DFT results

Within PBEsol+U, GdNb2Al4 (I4/mmm) is found to have a density of states within about 0.2 eV of the Fermi level of 0.635 states/eV per atom, a spin polarisation near the Fermi level of -16.43 % and a largest spin moment on one atom of 6.960 μB.
NbTiCSi (R3m) was studied in revTPSS, where its density of states within about 0.2 eV of the Fermi level equals 0.613 states/eV per atom and its mean Fermi velocity equals 4.094 10⁵ m/s.
Within HSE06, Eu2Zn7Al (P-4m2) (+2% uniaxial strain along [110]) (remark: doubtful) is found to have a density of states within about 0.2 eV of the Fermi level of 0.462 states/eV per atom and an energy relative to the unstrained cell of 1.200 meV/atom.
AuC₂HgTi₄ (P-6m2) was studied in r2SCAN, where its density of states within about 0.2 eV of the Fermi level equals 0.621 states/eV per atom.
Within r2SCAN, Nb₂W (P-1) is found to have a density of states within about 0.2 eV of the Fermi level of 0.951 states/eV per atom.
GaZn₂Zr (I4/mmm) was studied in r2SCAN, where its density of states within about 0.2 eV of the Fermi level equals 0.528 states/eV per atom and its mean Fermi velocity equals 5.881 10⁵ m/s.
Within r2SCAN, Cr7Ga3 (C2/m) (+4.5% uniaxial strain along [010], other dimensions held) (remark: doubtful) is found to have a density of states within about 0.2 eV of the Fermi level of 0.400 states/eV per atom, a spin polarisation near the Fermi level of -7.88 %, a largest spin moment on one atom of 3.359 μB and a uniaxial stress, positive in tension of 6.896 GPa.
Ga₆Pd (P4/mmm) was studied in WC, where its density of states within about 0.2 eV of the Fermi level equals 0.335 states/eV per atom.